Calculated properties

We ran r2SCAN+D3(BJ) on a neutral Mg monovacancy in ZnMg3Ca2 [R-3m] (supercell of 24 atoms) and found that its electronic density of states near the Fermi level (within about 0.4 eV) is 0.612 states/eV per atom. When a neutral Ru antisite on the Al site in AlRuZr [Cmcm] (supercell of 36 atoms) is calculated with hybrid DFT (HSE06), the electronic density of states near the Fermi level (within about 0.4 eV) is 0.455 states/eV per atom. We ran hybrid DFT (HSE06) on a neutral Ir monovacancy in Pt7Ir [Fm-3m] (supercell of 32 atoms) and found that its electronic density of states near the Fermi level (within about 0.4 eV) is 1.205 states/eV per atom. We ran r2SCAN+rVV10 on Fe at the Co position in Co6Zr2B [Fm-3m] (sublattice concentration 1/24) and found that its electronic density of states near the Fermi level (within about 0.4 eV) is 0.417 states/eV per atom, its spin polarisation of the electronic states near the Fermi level is -61.73 %, its total magnetization of the cell is 12.3 Bohr magnetons and its largest single-site spin moment (m_max) is 1.454 Bohr magnetons. When ZrYP2 [R-3m] is calculated with DFT-PBEsol, the electronic density of states near the Fermi level (within about 0.4 eV) is 0.357 states/eV per atom. When Sn substituting for Al in Ti2Fe2RhPtAl2 [P-4m2] (1 in 8) is calculated with DFT-PBEsol, the electronic density of states near the Fermi level (within about 0.4 eV) is 0.524 states/eV per atom, the spin polarisation of the electronic states near the Fermi level is 44.65 %, the total magnetization of the cell is 4.959 Bohr magnetons and the largest single-site spin moment (m_max) is 1.039 Bohr magnetons. When Ti6RhNi5 [C2/m] is calculated with DFT-PBEsol, the electronic density of states near the Fermi level (within about 0.4 eV) is 1.143 states/eV per atom. We ran DFT (r2SCAN) on a neutral Ir antisite on the Cu site in AlCuIrMg [F-43m] (supercell of 32 atoms) and found that its electronic density of states near the Fermi level (within about 0.4 eV) is 0.362 states/eV per atom.